Simulation summary

[transition-state theory on r2SCAN+rVV10] amorphous HfO2 with 6.7 OH per nm², reaction CoCp(CO)2 → Co(C5H5)(CO)* + CO (CoCp(CO)2 = dicarbonyl(cyclopentadienyl)cobalt), 1.19 nm² cell, gas at 10 Pa (remark: this method missed its lab check on sticking probabilities; a higher saddle may lie on the way; one patch of a glass that a learned potential made; other bonds change too; the saddle may be that of another motion): log₁₀ of the net reaction rate per surface site (s⁻¹) at 150 °C, side reactions ignored = -8.1, log₁₀ of the net reaction rate per surface site (s⁻¹) at 250 °C, side reactions ignored = -6.7, log₁₀ of the net reaction rate per surface site (s⁻¹) at 350 °C, side reactions ignored = -5.7, log₁₀ of the net reaction rate per surface site (s⁻¹) at 450 °C, side reactions ignored = -5.0
[r2SCAN+rVV10] bare TiN(100), reaction Ru(EtCp)(NC4H4) → C11H12NRu* + H* (by C-H scission, on the surface's metal atoms; Ru(EtCp)(NC4H4) = (ethylcyclopentadienyl)(pyrrolyl)ruthenium) at a full inhibitor layer of aniline (bound by aniline → C6H6N* + ½ H2; 4.5 per nm²), less one molecule per cell,, 1.78 nm² cell (remark: not checked against measurements): apparent barrier (transition state vs. separated reactants) = 0.49 eV, activation barrier from the adsorbed state = 1.11 eV, change in transition-state energy due to the inhibitor (inhibited − uninhibited, most favorable site on each) = 1.01 eV
[rev-vdW-DF2//r2SCAN+rVV10] amorphous SiO2 with 4.1×10¹⁴ OH/cm², dicarbonyl(methylcyclopentadienyl)(nitrosyl)molybdenum adsorbed on a full inhibitor layer of (dimethylamino)trimethylsilane (bound by SiMe3(NMe2) + H* → SiC3H9* + C2H7N; 2.8 per nm²), less one molecule per cell,, 1.45 nm² periodic slab model (remark: not checked against measurements; one patch of a glass that a learned potential made; the slab has a lower form): molecular adsorption energy (negative if bound) = -0.66 eV
[transition-state theory on rev-vdW-DF2//r2SCAN+rVV10] clean (110) facet of W, reaction HfCp(OMe)3 → C8H13HfO3* + H* (by C-H scission; HfCp(OMe)3 = (cyclopentadienyl)trimethoxohafnium) at a full inhibitor layer of aniline (bound by aniline → C6H6N* + ½ H2; 2.7 per nm²), in-plane cell area 1.48 nm², pressure of the gas 10 Pa (remark: not checked against measurements; with estimated vibrations): log10 of the rate constant from the adsorbed state in s⁻¹ at 250 °C = -1.9